Computed values

| Crystal | Space group | System | Theory | Remark | Result |
|---|---|---|---|---|---|
| gas-phase reaction e + IrI(CO)2 → Ir(CO)2 + I⁺ + 2e | - | - | B2GP-PLYP-D3(BJ)//ωB97X-D3(BJ) | not checked against measurements; includes a large, rough spin-orbit shift | minimum energy thermochemically required for the reaction at 0 K 13.22 eV |
| otherwise uncovered Si(001)-2×1 surface, one P atom buried just below the reacting site | - | reaction Cl* + H* → HCl(g) (recombinative desorption) at neighbouring atoms of two dimers in one row (Si-Cl and Si-H), 2.36 nm² cell | r2SCAN+rVV10 | this method missed its lab check on barriers; no saddle was found | activation energy E$_a$ 2.93 eV |
| neutral Ba atom interacting with a neutral Ir atom in vacuum | - | lowest electronic state found, the interaction energy over the bare nuclei's repulsion | scalar-relativistic r2SCAN | not checked against measurements | screening function φ(0.4 Å) 0.0578; screening function φ(0.45 Å) 0.0454; screening function φ(0.5 Å) 0.0364; screening function φ(0.6 Å) 0.0242; screening function φ(0.7 Å) 0.0162; screening function φ(0.8 Å) 0.0111 |
| anosovite-type tritantalum pentanitride | - | nickel atom occupying a tantalum lattice site (NiTa), on the 8f site with 6 N neighbours at a mean 2.09 Å | r2SCAN with HSE06 band edges | a further charge may be stable; this method missed its lab check | highest stable charge q 0.00 e; lower limit of the stable charge states -3 e |
| amorphous SiO2 with 4.1 OH per nm² | - | tricarbonyl(cycloheptatriene)molybdenum adsorbed, 1.45 nm² cell, gas at 10 Pa | transition-state theory on optB88-vdW//r2SCAN+rVV10 | not checked against measurements; one patch of a glass that a learned potential made; the slab has a lower form | base-10 logarithm of the equilibrium fractional coverage of the intact adsorbate at 250 °C, without reactions -2.7 |
| reaction CO* → C* + O* on Rh(111) precovered with 4.0 CHC per nm² | - | 1.01 nm² cell | rev-vdW-DF2 | this method missed its lab check on clean surfaces' barriers; the barrier may be too high, as the path starts above the reactants' lowest state; the surface itself rearranges; the layer rearranges into a higher form than its reference, and a lower one may exist | saddle-point energy with respect to the gaseous reactant 1.33 eV; difference in gas-referenced transition-state energy between the covered and clean surfaces (covered − clean) 0.64 eV |
| MoO$_2$H⁻(g) → Mo(O)H(g) + O⁻(g) | - | - | ωB97M-V//ωB97X-D3(BJ) | not checked against measurements; unsure, as CCSD(T) disagrees | fragmentation energy at 0 K 7.14 eV |
| diamond cubic Si | Fd-3m | Bi on Si's site next to C on Si's site, charge +1, C3v symmetry, atom: the defect's C, with 3 Si and 1 Bi as neighbours | r2SCAN meta-GGA | - | maximum eigenvalue of the atom's 3×3 on-site Hessian block (all other atoms frozen) 14.9 eV/Å²; middle eigenvalue of the on-site force-constant matrix with all other atoms held fixed 14.9 eV/Å²; on-site IFC (softest axis, other atoms fixed) 9.70 eV/Å² |
| gas-phase reaction [Sr(Me-amd)2]2 → 2 Sr(Me-amd)2 | - | Me-amd: N,N'-dimethylacetamidinato | PBE0-D3(BJ) | not checked against measurements | ΔH_298K of dissociation 184.9 kJ/mol; ΔS(298 K, 1 bar) for the reaction 183 J/(mol K) |
| ordered Hf$_{0.5}$Zr$_{0.5}$O$_2$ | Pc | interstitial beryllium (Be$_{\mathrm{i}}$) diffusion, an ordered alloy, path: the lowest for long-range travel along one line, charge +2 | r2SCAN meta-GGA | a rival form or path lies close; not checked against measurements | migration volume (positive if pressure raises the barrier) -0.1 Å³; rate of change of the diffusion barrier with equibiaxial tensile strain in the (001) plane 3 meV/%; change in migration barrier per unit tensile strain, uniaxial stress along [100] 11 meV/% |
| low-k organosilicate glass (SiCOH) with a 2:3 CH3:Si ratio (Si$_{27}$C$_{18}$O$_{45}$H$_{54}$ supercell) | - | reaction Si-CH3 + HCl → Si-Cl + CH4 of one molecule with one Si-CH3 bond, at one 1.85 Å bond picked for a low product, with the attacked Si bonded to 3 O and 1 C, and the leaving C to 3 H and 1 Si at angles of 111°, 111° and 111° to the bond | r2SCAN+rVV10 | this method missed its lab check on reaction energies; the glass is a bond-switching model | Gibbs energy of reaction Δ$_r$G (25 °C, by-product as a free gas, all partial pressures 1 bar) -1.04 eV; Gibbs energy of reaction Δ$_r$G (400 °C, by-product as a free gas, all partial pressures 1 bar) -1.00 eV; Gibbs energy of reaction Δ$_r$G (900 °C, by-product as a free gas, all partial pressures 1 bar) -0.92 eV |
| Ga$_2$O$_3$ in the amorphous phase | - | O atom (bonded to 3 Ga at 1.83 to 2.19 Å) (the lower in coupling of 2 such), defect-free, quenched sample 3 | HSE06 on r2SCAN geometries | such values missed their lab check; a learned potential made the glass | ¹⁷O NMR quadrupolar coupling parameter C_Q 4.49 MHz |
| NiHCl adsorbed on the Ni(111) surface | - | - | rev-vdW-DF2 | - | minimum Ni-Ni bond length between adsorbate and surface 2.30 Å; d$_{min}$(Cl–Ni), adsorbate Cl to surface Ni 2.29 Å; d$_{min}$(H–Ni), adsorbate H to surface Ni 1.61 Å; adsorbate Ni–Cl bond length 2.16 Å; adsorbate Ni–H bond length 1.59 Å |
| the gas-phase dissociation PCl2(NEt2) → PCl2 + NEt2 | - | - | B2GP-PLYP-D3(BJ)//ωB97X-D3(BJ) | not checked against measurements | D_0 3.09 eV |
| one Sn atom on free-standing monolayer 1H-MoS2 with one S vacancy in the upper face | - | - | r2SCAN+rVV10 | not checked against measurements; assumes that the spin changes freely | ΔE‡ for downward passage through the sheet, relative to the landing site on the upper face 7.13 eV; ΔE‡ for upward passage through the sheet, relative to the landing site on the lower face 5.36 eV |
| Hf$_{0.5}$Zr$_{0.5}$O$_2$ in the tetragonal P42/nmc phase with 6.25% cerium substitution on the cation sublattice | - | clamped to the polar phase's (001) plane at -2% biaxial strain, in its own lowest orientation, one quasi-random Hf15Zr15Ce2O64 cell | GGA-PBEsol | the same calculation in r2SCAN+rVV10 missed its lab check | energy relative to the polar orthorhombic Pca2_1 film 26.8 meV per formula unit |
| gas-phase electron-impact dissociative ionization Sb(CF$_3$)Cl$_2$ + e⁻ → CF$_3$⁺ + SbCl$_2$ + 2e⁻ | - | - | PBE0-D3(BJ)//ωB97X-D3(BJ) | not checked against measurements | minimum energy thermochemically required for the reaction at 0 K 11.22 eV |
| 4H-SiC | P63mc | F on C's site next to a vacancy of C, 4H polytype, charge +3, C1 symmetry | PBEsol at r2SCAN's lattice | - | shortest F–Si bond length at the defect 1.887 Å |
| bare Mo(110) | - | Mo(C6H6)2 adsorbed on a full inhibitor layer of acetylacetone (enol) (bound by Hacac → C5H7O2* + ½ H2; 3.3 per nm²), 1.54 nm² cell | transition-state theory on optB88-vdW//r2SCAN+rVV10 | not checked against measurements; a structure isn't fully relaxed; with estimated vibrations | Arrhenius parameter E$_a$ of molecular desorption at 250 °C 0.56 eV; lg(k$_{des}$/s⁻¹), molecular desorption, T = 150 °C 9.8; lg(k$_{des}$/s⁻¹), molecular desorption, T = 250 °C 11.1; lg(k$_{des}$/s⁻¹), molecular desorption, T = 350 °C 11.9 |
| vapor-phase ligand metathesis of TaCl$_5$ with SiH$_2$I$_2$ giving TaCl$_4$I and SiH$_2$ClI | - | - | PW6B95-D3(BJ)//ωB97X-D3(BJ) | not checked against measurements | H(TS) − H(separated reactants) at 298 K on the singlet (S = 0) surface 53.4 kJ/mol |
| gas-phase reaction Al(N(CH3)2)2Cp → Al(CH3NCH2)Cp + HN(CH3)2 | - | - | CCSD(T)//PBE0-D3(BJ) | the same calculation in ωB97M-V missed its lab check on main-group barriers; the saddle lies below the separated products | single-step activation enthalpy at 298 K 217.2 kJ/mol |
| gas-phase reaction Ir(acac)(chd) → Ir(acac) + chd | - | acac: acetylacetonato, chd: 1,3-cyclohexadiene | ωB97M-V//PBE0-D3(BJ) | not checked against measurements | bond dissociation enthalpy at 298 K 401.3 kJ/mol; ΔG$_r$ at 298 K and 1 bar 343 kJ/mol; ΔG$_r$ at 500 K and 1 bar 302 kJ/mol; ΔG$_r$ at 700 K and 1 bar 261 kJ/mol |
| solid Rh(C5H7O3)3 (C5H7O3 has SMILES COC(=O)C=C(C)[O-]) | - | molecular crystal, space group P-1, 2 formula units per primitive cell, hypothetical packing copied from the Al analogue | PBE0-D4//rev-vdW-DF2 | the same calculation in rev-vdW-DF2 missed its lab check on differences between like compounds | static energy of sublimation ΔE$_{sub}$, phonons and molecular vibrations excluded 129.5 kJ/mol; molar enthalpy of sublimation at T = 298 K, taken as the electronic sublimation energy minus 2RT 124.5 kJ/mol; D4 contribution to ΔE$_{sub}$ (static) 135.6 kJ/mol |
| amorphous InGaZnO$_4$ with a low mass density of 5.24 g cm⁻³ | - | O atom (bonded to 2 In and 1 Ga; 3.46 Å from the defect) at an O vacancy (charge 0; the missing O was bonded to 2 In and 1 Zn; nearest metals In at 1.8 Å, Zn at 2.1 Å, In at 2.5 Å, Ga at 3.1 Å and Ga at 3.6 Å) | LAK on r2SCAN geometries | such values missed their lab check; a learned potential made the glass | ¹⁷O NMR quadrupolar coupling parameter C_Q 4.67 MHz |
| Ag$_5$Sr | P6/mmm | r2SCAN structure | LAK + Boltzmann transport with a constant mean free path | the same calculation in r2SCAN missed its lab check | ordinary low-field Hall coefficient R$_H$ for B ∥ a at 295 K (negative for electrons) -1.18 ×10⁻¹⁰ m³/C; ordinary weak-field Hall coefficient at 295 K with the field along the c axis (negative for electron-like carriers) -2.67 ×10⁻¹⁰ m³/C; ordinary ⟨R$_H$⟩ (295 K, B → 0, orientation average) -1.67 ×10⁻¹⁰ m³/C |
| zinc-blende GeSi | F-43m | Nb on Ge's site, ordered model, charge -1, 2 unpaired electrons, no free-carrier scattering | PBEsol (partly with r2SCAN force constants) + T-matrix and Boltzmann transport | the same calculation in r2SCAN missed its lab check on dopants that give free carriers; leaves out scattering by the defect's spin or reorientation; from a small supercell, whose images affect the defect strongly; the real, disordered material conducts heat much less well | defect density required to reduce the lattice thermal conductivity by 10% at 300 K 2.6e+18 cm^-3; defect density required to reduce the lattice thermal conductivity by 50% at 300 K 4.8e+19 cm^-3 |
| CsCl-type IrAl (1 1 0) planar fault (initial APB vector 1/2[1 -1 1], final vector ≈ [0.67 -0.67 0.5]) | - | - | r2SCAN + Landauer transport | this method missed its lab check on pure metals' clean boundaries; it slid to another displacement vector as it relaxed | Sharvin-corrected specific resistance 8.12 fΩ m²; average electron reflection coefficient 71.5 %; Landauer conductance per unit cross-sectional area 0.08807 ×10¹⁵ S/m² |
| SiGe (F-43m) with Bi replacing 0.926% of the Ge atoms (2.2×10²⁰ cm⁻³) | - | ordered alloy, periodic array of neutral dopants, at the undoped r2SCAN lattice, no spin-orbit coupling | LAK on r2SCAN geometries | the same calculation in HSE06 missed its lab check | optical effective mass for the same electron doping modeled by a rigid Fermi-level shift in the undoped host 0.319 m₀; bare plasma energy for the same number of electrons in the rigid bands of the undoped host 0.968 eV |
| hydroxylated anatase TiO2(001), with 4.7 terminal OH per nm² | - | O atom (in C9H21O6Ti; bonded to C and Ti; accepting an H bond from O; one of 3 alike) of the adsorbed product of the step O-Ti(OiPr)3* + O3 → O-Ti(OiPr)2(OCMe2-OOOH)* (earlier: Ti(OiPr)4 binds at O-H and loses OiPr as iPrOH), coverage 0.78 per nm² | PBEsol ΔSCF on r2SCAN+rVV10 geometries | its lab check passed, but had no case like this; the real surface's full reconstruction is left out; the product may have lower forms | O 1s core-level binding energy (CLBE, from the surface's pre-adsorption vacuum level, aligned to one measured peak) 536.36 eV; O 1s chemical shift referenced to the substrate's own O 1s line 0.67 eV |
| gas-phase dissociation In(NH3)⁻ (in loosely held pieces) → In⁻ + NH3 | - | - | ωB97M-V//ωB97X-D3(BJ) | not checked against measurements; an atom's spin-orbit lowering may be too small | fragmentation energy at 0 K 0.13 eV |
| Li4RhH5 | I4/mmm | r2SCAN structure | r2SCAN + SOC | - | mean Fermi velocity v$_F$ 6.73 ×10⁵ m/s |
| interstitial W in amorphous Pd$_{78}$Cu$_6$Si$_{16}$ | - | relaxed from the largest voids, mean over sites | r2SCAN meta-GGA | a learned potential made the glass | Bader partial charge of tungsten at rest, not at the saddle point 1.17 e; atomic volume of W at its relaxed site from Bader analysis 13.4 Å³; magnetic moment of W at its equilibrium site 0.0 μB; nearest-neighbor distance of W in the relaxed structure 2.46 Å |